Simulation summary

formula	space group	case	functional	remark	work function [eV]	experimental value
Pd4Te	Fdd2	(010) surface, 6.6 Å film	vdW-DF-cx	-	4.5	-
Hf2GaC	R-3m	(11-20) surface, 4.9 Å film	r²SCAN+SOC	-	3.5	-
ThSi2-type YSi2	I41/amd	(110) surface, 5.5 Å film	GGA-PBEsol	-	3.9	YSi2 (phase not stated): work function = 3.26 eV
La2PdAs	Cmcm	(001) surface, 4.4 Å film	GGA-PBEsol	-	2.9	-
Co1 Rh1(110) surface	I4₁/amd, #141	5.1 Å thick film	r²SCAN	-	4.5	-
Co1 In2	-	(101) slab, ≈8 Å thick, Co → Ir substitution at the outermost Co sites	LDA	-	4.6	-
Al1 As2 Zr6	-	(101̄0) slab, ≈13-Å-thick layer with the outermost Zr substituted by Ti, indices in the ordered crystal's lattice basis	GGA-PBEsol	-	3.6	-
Mg5 Zn1(110) surface	P4/mmm, #123	6.7 Å thick film	HSE	-	3.6	-
Rh3 Si1(101) surface	I4/mcm, #140	4.3 Å thick film	HSE	-	4.9	-
Ru2AlSi	P4/mmm	(110) surface, 6.2 Å film	LDA	-	5.1	-
galena (lead sulfide)	Fm3̄m, #225	(110) surface plane, 6.3 Å thick film	LDA	doubtful	4.6	PbS (Fm-3m): work function = 4.8 eV
Co8In	I4/mmm	(001) surface, 7.1 Å film	HSE	doubtful: the cells may be in different spin or electronic states, so their differences needn't come from the stated change	4.1	-
Au1 Sn1(100) surface	Pnma, #62	4.3 Å thick film	GGA-PBEsol	-	4.4	-
Ag2 Au3(110) surface	P4/m, #83	13.5 Å thick film	LDA	-	4.7	-
Ni3 Sr2	-	(100) slab, ≈8 Å thick, Sr → Eu substitution at the outermost Sr sites	GGA-PBEsol	-	3.1	-
Nb1 W3(110) surface	Fm3̄m, #225	9.0 Å thick film	MS-PBEl	-	4.6	-
Ag1 Au1 Cu1 Pd1(110) surface	P4mm, #99	4.0 Å thick film	r²SCAN	doubtful	4.9	-
Ge2Si7C	R3m	(11-20) surface, 5.6 Å film	vdW-DF	-	4.9	-
Fe3 Mn1(110) surface	P4/mmm, #123	5.9 Å thick film	GGA-PBEsol	doubtful: the cells may be in different spin or electronic states, so their differences needn't come from the stated change	5.0	-
Ta2MoS5Se	-	sheet	r²SCAN	doubtful	6.0	-
Ag4SnSb	P4/mmm	(110) surface, 10.5 Å film	GGA-PBEsol	-	4.4	-
Al3 Co1 Ir1 Ni1(010) surface	Amm2, #38	8.2 Å thick film	r²SCAN	-	4.9	-
Ge1 Hf1 Ta1(001) surface	P4/nmm, #129	14.8 Å thick film	optB88-vdW	-	3.3	-
Au1 Si1 Y1(112̄0) surface	P6₃mc, #186	8.5 Å thick film	r²SCAN	-	3.9	-